DFT results

Ga2AlAsTe3 in Cm
functional: r²SCAN+rVV10
volume: 28 Å³ per atom